Computed values

At the PET-OMat-S (machine-learned potential) level, Nb₃V₅Pd [#44] shows a heat of formation of 0.0 eV per atom.

At the LDA level, TaMo₂S₄ [#12] (on the lattice of VMo2S4) shows a calculated E_gap of 0.0 eV.

According to r2SCAN, Nb₂VPt [#131] (spins alternating (100) planes) has a magnetization M of 0.0 μB/atom.

According to HSE06, TiMoHfO₉ [#99] (remark: doubtful: it relaxed to a cell whose proportions differ from the given one's by over 8%) has a heat of formation of -1.8 eV per atom.